DFT results

Crystal, System, Theory, Remark, Result
polar orthorhombic (Pca21) ZrO2 with Y on 3.12% of the cation sites and H on 1.56% of the anion sites, "stress-free, one quasi-random Zr31YO63H cell, single domain, axis 1 the long one and 3 along the polarization as counted from fluorite", GGA-PBEsol, not checked against measurements, piezoelectric constant e33 -1.51 C/m²; piezoelectric constant e31 -1.46 C/m²; piezoelectric constant e32 -1.74 C/m²; piezoelectric constant e15 -0.23 C/m²; piezoelectric constant e24 0.75 C/m²
polar orthorhombic (Pca21) ZrO2 with Pr on 6.25% of the cation sites and compensating vacancies on 1.56% of the O sites, "zero external stress, single Zr30Pr2O63 SQS cell, concerted ferroelectric switching by O migration across the cation layers via Pbcm", r²SCAN+rVV10, not checked against measurements, "switching barrier 124.1 meV per formula unit; energy of the reversed state relative to the start, with the dopants left in place 4.6 meV per formula unit; spontaneous polarization (half the charge switched along c) 65.4 μC/cm²"
"GaSb:Zn (F-43m, N_Zn = 5.5×10²⁰ cm⁻³, 3.12% of Ga sites)", "non-SOC calculation, ordered array of charge-neutral dopants, undoped r2SCAN+rVV10 cell parameters", TASK on r²SCAN geometries, not checked against measurements, "dopant scattering potential for holes (rms matrix element times cell volume, between states 0.52 Å⁻¹ apart and 0.30 eV from the band edge) 50 eV Å³"
bare Rh(111), "surface Rh atom (bonded to H and 9 Rh; level with the adsorbate-free surface's top heavy atom; one of 2 alike) beside the adsorbed product of the step OMe* → H2C=O* + H* (earlier: OMe is adsorbed alone), coverage 1.01 per nm²", RPBE ΔSCF on r²SCAN+rVV10 geometries, the product may have lower forms, "core-level Rh 3d5/2 binding energy (from the Fermi level, calibrated to one measured line) 306.80 eV; core-level Rh 3d5/2 binding-energy shift (relative to the substrate's own line) -0.42 eV"
InGaZnO4 quenched into the amorphous state at 3 K ps⁻¹, "Ga atom (bonded to 4 O; 3.30 Å from the defect) at an O vacancy holding one H (charge +1; as H on metal; the missing O was bonded to 1 In, 1 Ga and 1 Zn; nearest metals Zn at 1.8 Å, In at 2.0 Å, Ga at 2.5 Å, Ga at 3.3 Å and In at 3.7 Å)", r²SCAN, "not checked against measurements; a learned potential made the glass; without the cell's charged background, about 0.2 eV higher per unit of positive charge; with the core hole its sign may differ", initial-state Ga 1s binding-energy shift (relative to its element's mean in the defect-free film) 0.08 eV; initial-state Ga 1s binding-energy shift (relative to the same atom without the defect) -0.06 eV
"dried amorphous SiO2, with strained, exposed Si and 1.4 free OH per nm²", "reaction O-H* + SiH3(NiPr2) → O-SiH3* + HNiPr2 (first ligand exchange), lateral cell size 1.45 nm²", HSE06-D3(BJ)//r²SCAN+rVV10, one patch of a glass that a learned potential made, "calculated gap of the thin slab with its surface states (before the step) 6.89 eV; highest occupied level of the slab (before the step, relative to vacuum) -8.95 eV; lowest unoccupied level of the slab (before the step, relative to vacuum) -2.05 eV; calculated gap of the thin slab with its surface states (at the transition state) 5.44 eV; calculated gap of the thin slab with its surface states (after the step, with any gaseous product gone) 6.86 eV; highest occupied level of the slab (after the step, with any gaseous product gone, relative to vacuum) -8.82 eV"
oxygen vacancy with an added hydrogen atom near the interface of orthorhombic Hf0.5Zr0.5O2(100) deposited on amorphous SiO2, "1.8 Å from interface 2, on the orthorhombic Hf0.5Zr0.5O2 side", HSE06, one site in one model; a metastable level; this method missed its lab check, transition level above valence band of orthorhombic Hf0.5Zr0.5O2 (+1/0) 4.86 eV; transition level above valence band of orthorhombic Hf0.5Zr0.5O2 (0/-1) 4.82 eV
amorphous InGaO_x (In/Ga = 1/5), "Ga atom (bonded to 4 O; 3.87 Å from the defect) at an O vacancy (charge 0; the missing O was bonded to 1 In and 2 Ga; nearest metals Ga at 1.4 Å, In at 1.7 Å, Ga at 2.6 Å, Ga at 3.5 Å and Ga at 3.5 Å)", r²SCAN, such values missed their lab check; a learned potential made the glass; includes a lasting rearrangement of the glass, quadrupole coupling C_Q of ⁷¹Ga -14.7 MHz; field-gradient asymmetry η 0.49
(2×1)-reconstructed Si(100) surface with each dimer atom capped by one F, "surface Si atom (bonded to 3 Si, and to N of the adsorbate; 2.7 Å below the adsorbate-free surface's top heavy atom; one of 2 alike) beside reacted NF3 (split into N (on Si) and 3 × F (on Si)), surface coverage 0.85 nm⁻²", PBEsol ΔSCF on r²SCAN+rVV10 geometries, other products may be lower, "core-level Si 2p3/2 binding energy (from the vacuum level of the adsorbate-free surface, calibrated to one measured line) 106.45 eV; core-level Si 2p3/2 binding-energy shift (relative to the substrate's own line) 0.82 eV"
silicon dangling bond back-bonded to three silicon atoms near the interface of Si2N2O with Si(001), "1.0 Å into the Si from interface 2, total charge 0, reaction: Si• + H2O → Si-OH + H", r²SCAN, "one path at one site in one model; the bonds that change differ from those named; the released atom ends up bonded, not free; only H's modes are counted; not checked against measurements", zero-point correction to the forward barrier (with hydrogen) -0.184 eV; zero-point correction to the forward barrier (with deuterium) -0.130 eV; zero-point correction to the reverse barrier (with hydrogen) -0.105 eV; zero-point correction to the reverse barrier (with deuterium) -0.074 eV; zero-point correction to the reaction energy (with hydrogen) -0.080 eV; zero-point correction to the reaction energy (with deuterium) -0.056 eV
reaction Al(C2H5)2(acac)* → Al(C2H5)(acac)* + C2H5* on Al-terminated NiAl(100), acac: acetylacetonate, r²SCAN+rVV10//rev-vdW-DF2, the same calculation in rev-vdW-DF2 missed its lab check, activation barrier from the adsorbed reactant 0.26 eV; energy of the transition state relative to the gas-phase reactant -3.31 eV
amorphous phase of In-Ga-Zn-O with 2:1:1 cation stoichiometry, "O atom (neighbours In at 2.04 Å (which has 4 O), Zn at 2.07 Å (4 O), In at 2.10 Å (6 O), In at 2.11 Å (6 O)), sample 7, generated by quenching, no defect introduced, smeared by 1 eV, energy axis anchored to the peak position measured for ZnO", r²SCAN with half a core hole, not checked against measurements; a learned potential made the glass, peak cross-section of the O K-edge absorption (1st of 3 peaks) 0.88 Mb; peak cross-section of the O K-edge absorption (2nd of 3 peaks) 1.06 Mb; peak cross-section of the O K-edge absorption (3rd of 3 peaks) 0.47 Mb
reactant complex of the gas-phase silylation Cu(iPr-amd) + SiHCl3 → Cu(SiCl3) + HiPr-amd, "singlet; HiPr-amd: N,N'-diisopropylacetamidine, iPr-amd: N,N'-diisopropylacetamidinate", ωB97X-D3(BJ), -, entropy at 298 K and 1 bar relative to the separated reactants -174.8 J/(mol K); Cu-H distance (additional bond between the two reactants) 1.53 Å; Cu-H Mayer bond order (additional bond between the two reactants) 0.46; total Hirshfeld charge on the first reactant's atoms 0.08 e
product complex of the gas-phase protolysis Cu(P(CH3)3)Cp + CH3OH → Cu(P(CH3)3)(CH3O) + CpH, calculated as a singlet, ωB97M-V//ωB97X-D3(BJ), not checked against measurements, enthalpy at 298 K relative to the separated reactants 46.4 kJ/mol
bare Co(0001) surface, "S atom (bonded to 2 C, and to Co of the surface) of intact adsorbed thiophene, surface coverage 1.19 nm⁻²", r²SCAN+rVV10, "at best metastable, as a reacted form is lower", bond length S-C 1.79 Å; bond length S-Co (to the surface) 2.25 Å; height above the adsorbate-free surface's top heavy atom 2.3 Å
Al(iPr-amd)I adsorbed on Al-terminated Ni2Al3(10-11), "iPr-amd: N,N'-diisopropylacetamidinate", optB88-vdW//rev-vdW-DF2, "the same calculation in rev-vdW-DF2 missed its lab check; some starts fell apart, so it may be short-lived", "formation energy (against Al(s), CH4(g), NH3(g), HI(g) and H2(g)) 2.13 eV"